DFT results

With PBEsol on HSE06 geometries, we obtain for Ti$_{\mathrm{Hf}}$ in baddeleyite-type HfO$_{2}$ (charge -1, spin 1/2, about C1 symmetry, nucleus: Hf with 7 O at 2.05 to 2.26 Å, 3.4 Å from the atom with the most spin) (remark: hardly checked against measurements for such a metal; the isotropic part lacks core polarization) a Hf-177 isotropic HFCC of 11.0 MHz and an axial part (A∥ − A$_{iso}$)/2 of the ¹⁷⁷Hf hyperfine tensor of 0.21 MHz.
Calculations on C on O's site next to interstitial H in HfZrO4 (space group Pc) (polar orthorhombic phase, Hf and Zr in alternate (001) planes, charge 0, spin 1/2, on the O site with 2 Hf and 1 Zr at a mean 2.11 Å, about C1 symmetry, nucleus: Hf with 6 O at 2.07 to 2.23 Å, 1 C at 2.15 Å and 1 H at 2.54 Å, 2.15 Å from the atom with the most spin) with r²SCAN on HSE06 geometries (remark: this charge is never the stable one; the isotropic part lacks core polarization) yield a Hf-177 isotropic HFCC of -28.0 MHz and an axial part (A∥ − A$_{iso}$)/2 of the ¹⁷⁷Hf hyperfine tensor of 1.34 MHz.